Calculated properties

## SnSb2Te4 (space group #166), +0.75% uniaxial strain along [1-100]
GW (G₀W₀@r2SCAN) results
remark: doubtful
theoretical min. direct gap: 0.413 eV

## Sr3N2 (space group C2/m), +1.5% uniaxial strain along [100]
HSE06 hybrid DFT results
theoretical min. direct gap: 1.556 eV

## HgScAlSe2Te2 (space group #5), on the lattice of HgAlGaSe2Te2
HSE06 hybrid DFT results
theoretical min. direct gap: 1.936 eV

## ScOI (space group #59)
HSE12 results
theoretical min. direct gap: 3.822 eV
reciprocal of the direction-averaged inverse hole effective mass: 0.832 m_0